Within r²SCAN, Y2Ni2Au [#65] is found to have a calculated density of 8.59 g/cm3, an energy relative to competing phases of 18 meV/atom, an E_coh per atom of 4.77 eV/atom and a DOS at EF of 0.73 per eV per atom.

Within GGA-PBEsol, CaLa2Bi2 [P4/mbm] is found to have a calculated density of 7.45 g/cm3, an energy relative to competing phases of -7 meV/atom and a DOS at EF of 0.41 per eV per atom.

CaW5B18 [P3m1] was studied in r²SCAN, where its calculated density equals 8.29 g/cm3, its energy relative to competing phases equals 230 meV/atom, its E_coh per atom equals 6.54 eV/atom and its DOS at EF equals 0.19 per eV per atom.

Within r²SCAN+rVV10, AgCd2GaTe4 [#121] is found to have a calculated density of 5.85 g/cm3, an energy relative to competing phases of 5 meV/atom and an E_coh per atom of 2.75 eV/atom.

Within r²SCAN, Ag4In3 [#139] (spin-paired calculation) is found to have a calculated density of 9.19 g/cm3, an E_coh per atom of 2.68 eV/atom and a DOS at EF of 0.30 per eV per atom.

Sr2(O2)F2 [#12] was studied in r²SCAN+rVV10, where its calculated density equals 4.38 g/cm3, its energy relative to competing phases equals 12 meV/atom and its E_coh per atom equals 5.11 eV/atom.

Within r²SCAN+rVV10, BaMnSbF [P4/nmm] is found to have a calculated density of 5.72 g/cm3, an energy relative to competing phases of -44 meV/atom and an E_coh per atom of 4.44 eV/atom.

ZrFe6Sn6 [#191] was studied in r²SCAN, where its calculated density equals 8.50 g/cm3, its energy relative to competing phases equals 59 meV/atom, its E_coh per atom equals 4.14 eV/atom and its DOS at EF equals 0.23 per eV per atom.

Within r²SCAN, cesium fluoroborate [#62] is found to have a calculated density of 3.44 g/cm3, an energy relative to competing phases of -238 meV/atom and an E_coh per atom of 4.99 eV/atom. Measurements on CsBF4 (Pnma) find a density of 3.305 g/cm³ (barite type).

In2BiAs [P-4m2] was studied in r²SCAN+rVV10, where its calculated density equals 6.51 g/cm3, its energy relative to competing phases equals 45 meV/atom, its E_coh per atom equals 2.88 eV/atom and its DOS at EF equals 0.01 per eV per atom.

Within r²SCAN, CeCo2Zn [P63/mmc] is found to have a calculated density of 8.50 g/cm3, an energy relative to competing phases of 102 meV/atom, an E_coh per atom of 3.85 eV/atom and a DOS at EF of 1.07 per eV per atom.

Fe2Co3Ga [#164] was studied in r²SCAN, where its calculated density equals 8.69 g/cm3, its energy relative to competing phases equals 6 meV/atom, its E_coh per atom equals 4.62 eV/atom and its DOS at EF equals 0.19 per eV per atom.

Within r²SCAN+rVV10, GeSiTe3 [#2] is found to have a calculated density of 4.59 g/cm3, an energy relative to competing phases of 45 meV/atom and an E_coh per atom of 3.31 eV/atom.

Within r²SCAN, Tb4Pb2C [#139] is found to have a calculated density of 9.40 g/cm3, an energy relative to competing phases of -13 meV/atom and a DOS at EF of 0.08 per eV per atom.

Ho2Ni3Ir [#166] was studied in r²SCAN, where its calculated density equals 12.52 g/cm3, its energy relative to competing phases equals -11 meV/atom and its DOS at EF equals 1.00 per eV per atom.

Sr16CuCo7Te8O48 [#2] was studied in r²SCAN+U, where its calculated density equals 6.03 g/cm3 and its energy relative to competing phases equals 2 meV/atom.

GdAu2 [#139] was studied in r²SCAN, where its calculated density equals 14.24 g/cm3, its energy relative to competing phases equals -64 meV/atom, its E_coh per atom equals 4.47 eV/atom and its DOS at EF equals 0.40 per eV per atom.

Lu4Hf3O12 [#2] was studied in r²SCAN, where its calculated density equals 9.94 g/cm3, its energy relative to competing phases equals -15 meV/atom and its E_coh per atom equals 7.56 eV/atom.

HgGa2Te4 [I-42m] was studied in r²SCAN+rVV10, where its calculated density equals 6.37 g/cm3, its energy relative to competing phases equals 11 meV/atom and its E_coh per atom equals 2.72 eV/atom. In experiments on HgGa2Te4 (tetragonal defect chalcopyrite type, I-4), the density is 6.481 g/cm³ (X-ray density).

LuBiO3 [#161] was studied in r²SCAN, where its calculated density equals 9.41 g/cm3, its energy relative to competing phases equals 42 meV/atom and its E_coh per atom equals 5.56 eV/atom.

Within r²SCAN, Ti5VC3 [#12] is found to have a calculated density of 4.71 g/cm3, an energy relative to competing phases of 80 meV/atom, an E_coh per atom of 6.33 eV/atom and a DOS at EF of 0.75 per eV per atom.

Within optB86b-vdW, BiOS [#139] is found to have a calculated density of 7.53 g/cm3 and an energy relative to competing phases of 40 meV/atom.

Within r²SCAN, Sc2Ag2Zn15 [#166] is found to have a calculated density of 7.36 g/cm3, an energy relative to competing phases of 4 meV/atom, an E_coh per atom of 2.08 eV/atom and a DOS at EF of 0.36 per eV per atom.

chalcopyrite lithium indium telluride was studied in r²SCAN+rVV10, where its calculated density equals 4.79 g/cm3, its energy relative to competing phases equals -31 meV/atom and its E_coh per atom equals 3.07 eV/atom. When LiInTe2 (I-42d) is measured, the density is 4.87 g/cm³ (tetragonal).

Ba2PtAl [#160] was studied in optB86b-vdW, where its calculated density equals 5.64 g/cm3, its energy relative to competing phases equals 47 meV/atom and its DOS at EF equals 1.25 per eV per atom.

2H-MoS2 [P63/mmc] was studied in r²SCAN+D4, where its calculated density equals 4.88 g/cm3 and its energy relative to competing phases equals -255 meV/atom. Experiment gives MoS2 (P63/mmc) a density of 4900 kg/m³ (hexagonal, natural molybdenite).

Rh2NbIn [#225] was studied in r²SCAN+rVV10, where its calculated density equals 10.66 g/cm3, its energy relative to competing phases equals 84 meV/atom, its E_coh per atom equals 5.72 eV/atom and its DOS at EF equals 0.92 per eV per atom.

Within r²SCAN+U, YMoO3 [#62] is found to have a calculated density of 6.25 g/cm3 and an energy relative to competing phases of -11 meV/atom.

Zn18IrW17N36 [#1] was studied in r²SCAN, where its calculated density equals 11.66 g/cm3, its energy relative to competing phases equals 127 meV/atom and its E_coh per atom equals 5.08 eV/atom.

Within r²SCAN, magnesium aluminum oxide spinel is found to have a calculated density of 3.59 g/cm3, an energy relative to competing phases of -41 meV/atom and an E_coh per atom of 6.15 eV/atom. In experiments on MgAl2O4 (Fd-3m), the density is 3.582 g/cm³ (spinel, 299 K, X-ray cell volume) and the cohesive energy is 6.101 eV per atom.

Within r²SCAN, ScMnPt2 [#123] is found to have a calculated density of 12.77 g/cm3, an energy relative to competing phases of -8 meV/atom, an E_coh per atom of 5.70 eV/atom and a DOS at EF of 0.30 per eV per atom.

LiCuAl2O4 [I-4] was studied in r²SCAN, where its calculated density equals 3.73 g/cm3, its energy relative to competing phases equals 116 meV/atom and its E_coh per atom equals 5.51 eV/atom.